1. CaPd(CO3)2 (R-3): r2SCAN largest magnetic moment from the spin density integrated over an atomic sphere 1.36 μB
2. Cr₂B (No. 12): r2SCAN Cr 3d PDOS at EF (states/eV/Cr atom) 0.93, B 2p PDOS at EF (states/eV/B atom) 0.050
3. C₁₅H₁₀Cl₂O (No. 2): r2SCAN+rVV10 shifted to the HSE06 gap RI (long-wavelength limit) 1.92, electronic contribution to the dielectric constant 3.70, index of refraction at 589 nm 2.05, Δn (long-wavelength limit) 0.658, birefringence at 589 nm 0.872, direct absorption onset at α = 1 μm⁻¹ 3.03 eV
4. MnSb₄O₆Cl₂ (No. 19): r2SCAN+U average Bader charge of Mn 1.56 e, average Bader charge of Sb 1.95 e, average Bader charge of O -1.31 e, average Bader charge of Cl -0.75 e